Computed values

We ran RPBE ΔSCF on r²SCAN+rVV10 geometries on a C atom (bonded to H and 2 C, and to Si of the surface) of intact adsorbed MgCp2 on CoSi<sub>2</sub>(111) (bare, Si-Co-Si termination) (coverage 0.91 per nm²) (remark: its lab check passed, but had no case like this; partly dissociated, with a bond stretched by over 18%) and found that its core-level C 1s binding energy (from the Fermi level, calibrated to one measured line) is 284.37 eV.
We ran RPBE ΔSCF on r²SCAN+rVV10 geometries on a C atom (bonded to 2 H, C and S) of intact adsorbed EtSH on half-monolayer (2×1) phase of O in triply coordinated sites on Mo(110) (coverage 0.89 per nm²) (remark: its lab check passed, but had no case like this; at best metastable, as a reacted form is lower) and found that its core-level C 1s binding energy (from the Fermi level, calibrated to one measured line) is 285.43 eV.
We ran HSE06 ΔSCF on r²SCAN+rVV10 geometries on a C atom (bonded to 3 H and Ga; one of 2 alike) of gaseous isopropoxodimethylgallium (GaMe2(OiPr)) (isolated molecule) (remark: its lab check passed, but lacked some of these elements) and found that its core-level C 1s binding energy (from the vacuum level, calibrated to one measured line) is 289.85 eV and its core-level C 1s binding-energy shift (relative to C bonded to 4 H in gaseous CH4) is -0.99 eV.
When a C atom (bonded to 3 H and C; one of 2 alike) of gaseous butane (isolated molecule) is calculated with HSE06 ΔSCF on r²SCAN+rVV10 geometries, the core-level C 1s binding energy (from the vacuum level, calibrated to one measured line) is 290.48 eV and the core-level C 1s binding-energy shift (relative to C bonded to 4 H in gaseous CH4) is -0.36 eV.
When a C atom (bonded to 3 H and C; one of 3 alike) of intact adsorbed GaEt3 on Ir(111) slab with a p(2×2) array of O adatoms in threefold fcc positions (¼ monolayer) (coverage 0.98 per nm²) is calculated with PBEsol ΔSCF on r²SCAN+rVV10 geometries (remark: its lab check passed, but had no case like this; at best metastable, as a reacted form is lower), the core-level C 1s binding energy (from the Fermi level, calibrated to one measured line) is 283.38 eV.
We ran HSE06 ΔSCF on r²SCAN+rVV10 geometries on a C atom (in C7H5O2Ru; bonded to H, 2 C and Ru; one of 5 alike) of the adsorbed product of the step O-H* + RuCpEt(CO)2 → O-Ru(C5H5)(CO)2* + C2H6 on α-cristobalite SiO<sub>2</sub> (101) with silanol number α<sub>OH</sub> = 4.9 nm⁻² (single silanols) (coverage 0.61 per nm²) (remark: its lab check passed, but had no case like this; the product may have lower forms) and found that its core-level C 1s binding energy (from the vacuum level of the adsorbate-free surface, calibrated to one measured line) is 291.46 eV.
When a C atom (in C5MoO5; bonded to O and Mo; one of 2 alike) of reacted Mo(CO)6 (split into C5MoO5 (on Co) and CO (on Co)) on clean Co(0001) (coverage 1.19 per nm²) is calculated with r²SCAN ΔSCF on r²SCAN+rVV10 geometries (remark: its lab check passed, but had no case like this; other products may be lower), the core-level C 1s binding energy (from the Fermi level, calibrated to one measured line) is 285.86 eV.
We ran HSE06 ΔSCF on r²SCAN+rVV10 geometries on a C atom (in C2H6AlO3; bonded to 3 H and Al) of the adsorbed product of the step O-AlMe2* + O3 → O-AlMe(CH2-OOOH)* (earlier: AlMe3 monomer binds at O-H and loses Me as CH4) on hydroxylated α-Al2O3(0001), with 15.3 bridging OH per nm² (coverage 0.73 per nm²) (remark: its lab check passed, but had no case like this; the product may have lower forms) and found that its core-level C 1s binding energy (from the vacuum level of the adsorbate-free surface, calibrated to one measured line) is 287.45 eV.
When a C atom (bonded to 3 H and Si; one of 2 alike) of intact adsorbed SiMe2(NMe2)2 on bare, unpassivated amorphous InGaZnO<sub>4</sub> (coverage 0.86 per nm²) is calculated with HSE06 ΔSCF on r²SCAN+rVV10 geometries (remark: its lab check passed, but had no case like this; one small patch, and a learned potential made the glass), the core-level C 1s binding energy (from the vacuum level of the adsorbate-free surface, calibrated to one measured line) is 290.84 eV.
We ran LAK ΔSCF on r²SCAN geometries on a C atom (bonded to 6 Ta at 2.21 to 2.27 Å; 4.4 Å into the electrode from the electrode's outer plane) in a stack of TaC(001)/m-HfO<sub>2</sub>(001)/TaC(001) stack (remark: atoms' shifts narrowly missed their lab check; one small model of the interface) and found that its core-level C 1s binding energy (from the Fermi level, calibrated to one measured line) is 283.02 eV and its core-level C 1s binding-energy shift (relative to the mean line inside the electrode) is -0.01 eV.
We ran PBEsol ΔSCF on r²SCAN+rVV10 geometries on a C atom (in C2H4O; bonded to 3 H and C) of reacted MeCHO (turned into C2H6NO (with NH2 from the slab, on Si)) on β-Si<sub>3</sub>N<sub>4</sub>(0001) (6.0 NH<sub>2</sub>/nm², 6.0 NH/nm²) (coverage 0.67 per nm²) (remark: its lab check passed, but had no case like this; other products may be lower) and found that its core-level C 1s binding energy (from the vacuum level of the adsorbate-free surface, calibrated to one measured line) is 289.06 eV.
When a C atom (bonded to O and Mo, and to Ti of the surface) of intact adsorbed Mo(CO)6 on bare TiN(100) (coverage 0.86 per nm²) is calculated with PBEsol ΔSCF on r²SCAN+rVV10 geometries (remark: its lab check passed, but had no case like this), the core-level C 1s binding energy (from the Fermi level, calibrated to one measured line) is 284.79 eV.
When a C atom (in C9H24HfN3; bonded to 2 H, N and C; one of 3 alike) of the adsorbed product of the step N-H* + Hf(NEtMe)4 → N-Hf(NEtMe)3* + HNEtMe on AlN(10-10) with one NH<sub>2</sub> on each surface Al atom and one H on each surface N atom (coverage 1.08 per nm²) is calculated with PBEsol ΔSCF on r²SCAN+rVV10 geometries (remark: its lab check passed, but had no case like this; the product may have lower forms), the core-level C 1s binding energy (from the vacuum level of the adsorbate-free surface, calibrated to one measured line) is 289.21 eV.
We ran r²SCAN ΔSCF on r²SCAN+rVV10 geometries on a C atom (in C2H5O; bonded to 2 H, O and C) of reacted Si(OEt)4 (split into C6H15O3Si (on W) and C2H5O (on W)) on clean W(110) (coverage 0.88 per nm²) (remark: its lab check passed, but had no case like this; other products may be lower) and found that its core-level C 1s binding energy (from the Fermi level, calibrated to one measured line) is 286.33 eV.
When a C atom (in CH3Cl2Si; bonded to 3 H and Si) of reacted SiMeCl3 (split into CH3Cl2Si (on Ni and Si) and Cl (on Si)) on clean NiSi(010) (Pnma setting, b the shortest axis) (coverage 0.89 per nm²) is calculated with PBEsol ΔSCF on r²SCAN+rVV10 geometries (remark: its lab check passed, but had no case like this; the thin slab distorts; the surface is metastable, as it has a lower form; other products may be lower), the core-level C 1s binding energy (from the Fermi level, calibrated to one measured line) is 284.31 eV.
We ran PBEsol ΔSCF on r²SCAN+rVV10 geometries on a C atom (in C5H3F6O2; bonded to H, O and 2 C) of reacted hexafluoroacetylacetone (enol) (turned into C5H3F6O2 (with H from the slab, on Si)) on hydrogen-passivated Si(111) surface with one H per outermost Si atom (coverage 0.87 per nm²) (remark: its lab check passed, but had no case like this; other products may be lower) and found that its core-level C 1s binding energy (from the vacuum level of the adsorbate-free surface, calibrated to one measured line) is 291.86 eV.
We ran RPBE ΔSCF on r²SCAN+rVV10 geometries on a C atom (bonded to 2 H, O and C) of intact adsorbed EtOH on clean (110) surface of NiAl (coverage 1.08 per nm²) (remark: its lab check passed, but had no case like this; the hole is probably overscreened in this small cell) and found that its core-level C 1s binding energy (from the Fermi level, calibrated to one measured line) is 286.93 eV.
We ran HSE06 ΔSCF on r²SCAN+rVV10 geometries on a C atom (bonded to 2 H and C; one of 2 alike) of gaseous ethylene (C2H4) (isolated molecule) and found that its core-level C 1s binding energy (from the vacuum level, calibrated to one measured line) is 290.85 eV and its core-level C 1s binding-energy shift (relative to C bonded to 4 H in gaseous CH4) is 0.01 eV.
We ran r²SCAN ΔSCF on r²SCAN+rVV10 geometries on a C atom (bonded to 3 H and C; one of 3 alike) of gaseous tert-butylamine (tBuNH2) (isolated molecule) and found that its core-level C 1s binding energy (from the vacuum level, calibrated to one measured line) is 290.33 eV, its core-level C 1s binding-energy shift (relative to C bonded to 4 H in gaseous CH4) is -0.51 eV, its initial-state part of the C 1s shift (relative to C bonded to 4 H in gaseous CH4) is 0.13 eV and its final-state (screening) part of the C 1s shift (relative to C bonded to 4 H in gaseous CH4) is -0.64 eV.
We ran r²SCAN ΔSCF on r²SCAN+rVV10 geometries on a C atom (bonded to 3 H and Si; one of 3 alike) of gaseous chlorotrimethylsilane (SiMe3Cl) (isolated molecule) and found that its core-level C 1s binding energy (from the vacuum level, calibrated to one measured line) is 290.15 eV, its core-level C 1s binding-energy shift (relative to C bonded to 4 H in gaseous CH4) is -0.69 eV, its initial-state part of the C 1s shift (relative to C bonded to 4 H in gaseous CH4) is 0.16 eV and its final-state (screening) part of the C 1s shift (relative to C bonded to 4 H in gaseous CH4) is -0.85 eV.
We ran PBEsol ΔSCF on r²SCAN+rVV10 geometries on a C atom (bonded to 3 H and O) of intact adsorbed MeOH on clean (110) surface of GaAs (coverage 0.74 per nm²) (remark: its lab check passed, but had no case like this; less sure, as electrons probably drifted into a level that the hole pulls down) and found that its core-level C 1s binding energy (from the vacuum level of the adsorbate-free surface, calibrated to one measured line) is 291.81 eV.
We ran HSE06 ΔSCF on r²SCAN+rVV10 geometries on a C atom (in C6H6N; bonded to N and 2 C) of the adsorbed product of the step OH* + aniline → NHPh* + H2O on hydroxylated bixbyite In<sub>2</sub>O<sub>3</sub>(111) surface with 3.4 bridging OH groups per nm² (coverage 0.56 per nm²) (remark: the product may have lower forms) and found that its core-level C 1s binding energy (from the vacuum level of the adsorbate-free surface, calibrated to one measured line) is 290.15 eV.
When a C atom (in C2F3O2; bonded to 2 O and C) of reacted CF3COOH (split into C2F3O2 (on Hf) and H (on O)) on hydroxylated m-HfO<sub>2</sub>(-111) with terminal and bridging OH coverages of 2.3 and 2.3 nm⁻² (coverage 0.76 per nm²) is calculated with PBEsol ΔSCF on r²SCAN+rVV10 geometries (remark: its lab check passed, but had no case like this; other products may be lower; less sure, as electrons probably drifted into a level that the hole pulls down), the core-level C 1s binding energy (from the vacuum level of the adsorbate-free surface, calibrated to one measured line) is 294.05 eV.
We ran PBEsol ΔSCF on r²SCAN+rVV10 geometries on a C atom (in C10H9Ru; bonded to 2 C and Ru, and to Ru of the surface) of reacted RuCp2 (split into C10H9Ru (on Ru) and H (on Ru)) on clean Ru(0001) (coverage 0.99 per nm²) (remark: its lab check passed, but had no case like this; other products may be lower) and found that its core-level C 1s binding energy (from the Fermi level, calibrated to one measured line) is 284.42 eV.